Calculated properties

| compound | space group | case | functional | remark | result |
|---|---|---|---|---|---|
| ordered In0.5Al0.5N | Cm | P_N (site 6 of 6), 1-in-18 replacement | DFT (r2SCAN) | - | a 12.32 Å; cell parameter along the b axis 3.334 Å; unit-cell parameter c 8.051 Å; average nearest-neighbor distance at the 4-coordinate dopant site 2.339 Å; volumetric strain based on volume per atom 3.316 % |
| GeBiTe2 | R-3m | neutral Te_Ge, 28 atoms per supercell | DFT-PBE | doubtful | near-Fermi-level density of states (DOS, window half-width ≈ 0.4 eV) 0.505 states/eV per atom |